First-principles data

| crystal | space group | case | method | remark | result | experiment |
|---|---|---|---|---|---|---|
| Al$_3$PAsSb | P3m1, no. 156 | - | PET-OMAD-S (machine-learned potential) | - | atomic volume 23.9 Å^3/atom | - |
| InAl2Sb3 | I-4m2 | - | HSE06 | - | atomic volume 31.1 Å^3/atom | - |
| Y$_2$In | P6$_3$/mmc, no. 194 | +2.4% uniaxial strain parallel to [1$\bar{1}$00] | HSE06 | - | softest optical mode frequency at q = 0 (negative if unstable) 67.77 cm^-1 | - |
| HfTiNbAu | P4mm, no. 99 | - | PET-OMat-S (machine-learned potential) | - | softest optical mode frequency at q = 0 (negative if unstable) 94.22 cm^-1 | - |
| pyrite-type SiO$_2$ | - | - | r²SCAN | - | Voigt-Reuss-Hill Poisson ratio ν$_{VRH}$ 0.217; polycrystalline longitudinal sound velocity 12.20 km/s; aggregate shear-wave velocity V$_S$ 7.336 km/s; elastic Debye temperature θ$_D$ 1244 K | SiO2 (amorphous): transverse speed of sound = 3764 m/s (293 K, fused silica); SiO2 (amorphous, fused quartz): longitudinal speed of sound = 5968 m/s; SiO2 (amorphous, vitreous): Poisson's ratio = 0.17 (298 K); SiO2 (quartz, P3121): Debye temperature = 586 K (single crystal) |
| LaCuS$_2$ | P3m1, no. 156 | - | r2SCAN+D3(BJ) | - | static dielectric constant 14.8 | - |
| delafossite AgAlO$_2$ | R$\bar{3}$m, no. 166 | under 6 GPa pressure | HSE12 | - | theoretical min. direct gap 4.534 eV | - |
| VKI3 | No. 194 | - | HSE06 | not the ground state | maximum spin magnetic moment on a single atom 2.811 μB | - |
| Sn$_2$Bi$_2$Te$_2$S$_3$ | Cm, no. 8 | - | N12 | - | atomic volume 31.0 Å^3/atom | - |
| Cs4Na2Li2TeSe3 | Fmm2 | at 4.5 GPa | r²SCAN | - | theoretical E$_g$ 2.56 eV | - |
| ordered CdGe$_{0.5}$Si$_{0.5}$Sb$_2$ | I$\bar{4}$, no. 82 | under 3 GPa pressure | PBEsol+D3(BJ) | doubtful: the gap is so narrow that the bands may be crossed or inverted | theoretical min. direct gap 0.050 eV | - |
| Ta$_5$Cr | P4/mmm, no. 123 | - | HSE06 | without LO-TO splitting | maximum zone-center phonon frequency (no LO-TO splitting) 235 cm^-1 | - |
| ordered Sc$_{0.2}$In$_{0.8}$N | I4/m, no. 87 | - | PBEsol | - | elastic stiffness constant C$_{13}$ 129.8 GPa; elastic stiffness constant C$_{33}$ 281.9 GPa; elastic stiffness constant C$_{44}$ 125.4 GPa; Voigt-Reuss-Hill Poisson ratio ν$_{VRH}$ 0.263; polycrystalline longitudinal sound velocity 6.453 km/s; aggregate shear-wave velocity V$_S$ 3.657 km/s | - |
| YCr2Ga2C | P4/mmm | - | rMS-RPBEl | - | atomic volume 14.8 Å^3/atom | - |
| SnCd$_3$STe$_3$ | Pm, no. 6 | lattice parameters set to SnGe$_3$STe$_3$ values | MACE-MPA-0 (machine-learned potential) | - | softest optical mode frequency at q = 0 (negative if unstable) 24.85 cm^-1 | - |
| CuVN$_2$ | R$\bar{3}$m, no. 166 | - | TM | - | atomic volume 9.1 Å^3/atom | - |
| ordered K$_{0.5}$Na$_{0.5}$NbO$_3$ | R3m, no. 160 | - | mBEEF | - | atomic volume 12.9 Å^3/atom | - |
| ScZr$_3$ | Pmm2, no. 25 | - | HSE06 | doubtful: it includes the strain energy of another functional's geometry | enthalpy of formation -0.03 eV atom⁻¹ | - |
| CaZrPt2Al | I-4m2 | - | PET-OMAD-S (machine-learned potential) | - | softest optical mode frequency at q = 0 (negative if unstable) 87.88 cm^-1 | - |
| Zr3TaN | Pm-3m | on the lattice of Ti3TaN | HISS+SOC | - | density of states N(E) averaged over approximately E$_F$ ± 0.2 eV 0.389 states/eV per atom | - |
| Rb2Li2SSe | P4mm | - | WC | - | atomic volume 24.6 Å^3/atom | - |
| Y$_3$AuCu$_2$ | P4/mmm, no. 123 | - | PBEsol | - | bulk resistivity at room temperature 24.4 micro-ohm cm | - |
| Sr2HfAlO6 | Fm-3m | - | HSE12+SOC | - | theoretical E$_g$ 0.00 eV | - |
| Cs2La2ZnCdTe6 | Amm2 | - | ωB97X | - | theoretical E$_g$ 6.76 eV | - |
| Ta$_9$Sn$_2$Pb | C2/m, no. 12 | -1.2% equibiaxial strain in (100) | PBEsol | - | density of states N(E) averaged over approximately E$_F$ ± 0.4 eV 0.701 states/eV per atom; ΔE vs. the undeformed cell 3.218 meV atom⁻¹; average of the two in-plane principal stresses (tension taken as positive) -1.883 GPa | - |
| TaNb$_3$Mo$_3$Al | R3, no. 146 | - | PET-OMAD-S (machine-learned potential) | - | softest optical mode frequency at q = 0 (negative if unstable) 109.8 cm^-1 | - |
| TiPt$_2$In | Fm$\bar{3}$m, no. 225 | - | PBEsol | - | softest optical mode frequency at q = 0 (negative if unstable) 31.03 cm^-1 | - |
| CdScAsS | R3m, no. 160 | - | HSE06 | without LO-TO splitting | maximum zone-center phonon frequency (no LO-TO splitting) 339 cm^-1 | - |
| Y$_4$PNS$_2$ | P2/m, no. 10 | - | r²SCAN | - | density of states N(E) averaged over approximately E$_F$ ± 0.2 eV 0.283 states/eV per atom | - |
| Zr3TiP2Te4 | Pm | - | r2SCAN+rVV10 | doubtful: it includes the strain energy of another functional's geometry | enthalpy of formation -1.21 eV atom⁻¹ | - |
| NiAl$_3$ | Pmmm, no. 47 | - | LDA | - | density of states N(E) averaged over approximately E$_F$ ± 0.2 eV 0.399 states/eV per atom | - |
| Ba$_2$CaCdC$_4$O$_{12}$ | Pm, no. 6 | - | HSE06 | - | theoretical min. direct gap 5.654 eV | - |